First-principles data

Within HSE06 ΔSCF on r2SCAN+rVV10 geometries, a surface Hf atom (bonded to 6 O, and to O of the adsorbate; 1.8 Å below the adsorbate-free surface's top heavy atom) beside intact adsorbed EtCOOH on hydroxylated monoclinic HfO2(-111) surface (2.3 terminal OH/nm², 2.3 bridging OH/nm²) (0.76 nm⁻² coverage) (remark: its lab check passed, but had no case like this; at best metastable, as a reacted form is lower; less sure for a transition metal in a compound) is found to have a core-level Hf 4f7/2 binding-energy shift (relative to the substrate's own line) of 0.22 eV.